| crystal | symmetry | theory | deformation potential constant E1 for electrons [eV] |
|---|---|---|---|
| Hg2CdS3 | Cc | strained cells' levels (r2SCAN, without spin-orbit coupling) | 4.4 |
| MgCdSe2 | P-4m2 | strained cells' levels (r2SCAN, without spin-orbit coupling) | 3.2 |